DFT results

PBEsol predicts that the (100) orthorhombic TiNbO4 surface (Cmmm, #65) (13.2 Å film) has a surface energy of 0.74 J/m².